Calculated properties

Within HSE06 on r²SCAN geometries, a Zn atom (neighbours O at 1.85, 1.92, 2.11 and 2.16 Å; nearest metal Ga at 2.82 Å; 2.77 Å from the defect) at an O vacancy (charge +1; the missing O was bonded to 1 Ga and 3 Zn; nearest metals Ga at 1.6 Å, Zn at 2.0 Å, Zn at 2.7 Å, Zn at 2.8 Å and Ga at 3.6 Å) in InGaZnO₄ with an amorphous structure (remark: a learned potential made the glass; this form is never the stable one in HSE06) is found to have a s-orbital spin population in the atom's PAW sphere of -0.001 electrons, a p-orbital spin population in the atom's PAW sphere of 0.000 electrons and a d spin density integrated over the atom's PAW sphere of 0.002 electrons.